| Formula | Functional | Remark | Reaction enthalpy at 298 K [eV] |
|---|---|---|---|
| reaction Ni(EtCp)2(g) + 2 SiH3CH3(g) → NiSi2(s) + 2 cyclo[C(CCH2)CHCHCHCH](g) + 6 H2(g) + 2 CH3(g) | ωB97M-V with measured sublimation enthalpies and rev-vdW-DF2's formation energy of the solid | this method missed its lab check | 8.12 |